Q: What does r2SCAN0 give for orthorhombic ErSi in Cmcm, no. 63?
A: The enthalpy of formation is -0.91 eV/atom.

Task: estimate the r2SCAN+rVV10 result for orthorhombic Sr4PSe2 in Cmcm, no. 63.
Answer: Sr–Se nearest-neighbor distance 3.03 angstrom and Sr–P nearest-neighbor distance 3.09 angstrom

Q: What does r2SCAN+SOC give for electrons in Sc4OsCl4 in C2/c (remark: The undoped crystal's own electrons and holes change the coefficient by 10 μV/K or more up to 10¹⁹ per cm³ at 600 K and up to 10²⁰ at 900 K, and the second set's often at heavier doping and lower temperature too. Those values, of which some even have their sign reversed, hang on the gap, and on giving electrons and holes the same relaxation time. r2SCAN usually makes a gap too narrow. HSE06 gives these bands a gap of 1.30 eV; The electrons are so heavy that they may hop rather than move in bands, which the calculation assumes)?
A: The largest ratio of power factor to scattering time at 300 K is 11 ×10¹⁰ W/(m K² s) and the largest ratio of power factor to scattering time at 600 K is 14 ×10¹⁰ W/(m K² s).

Task: estimate the DFT (r2SCAN) result for the 193Ir nuclear gamma resonance (NGR) spectrum of tetragonal Ga3IrCo2 in P4/mmm, no. 123.
Answer: quadrupole splitting ΔE_Q of Ir 0.14 mm/s

Task: estimate the r2SCAN with dielectric-dependent hybrid r2SCAN band edges result for an amorphous SiO2/Si(100) stack (remark: a learned potential made the glass; doubtful; this method failed its lab check).
Answer: IPE barrier Φ_e 4.73 eV

Q: What does DFT (r2SCAN) give for trigonal PtBaAsO6 in P312, no. 149?
A: The spin stiffness D is 87 meV Å² and the micromagnetic exchange stiffness is 0.27 pJ/m.

Q: What does DFT (r2SCAN) give for ThOs4As12 in Im-3 (at 600 K)?
A: The frequency at 50% cumulative lattice thermal conductivity is 71 cm-1 and the frequency at 90% cumulative lattice thermal conductivity is 160 cm-1.

Task: estimate the r2SCAN+SOC result for tetragonal Pt9Mn2Ti in P4/mmm, no. 123.
Answer: orbital moment μ_L of Ti for spins parallel to the c axis 0.003 μB, orbital moment μ_L of Mn for spins parallel to the c axis 0.022 μB, orbital moment of Ti for a-axis magnetisation 0.005 μB and orbital moment of Mn for a-axis magnetisation 0.024 μB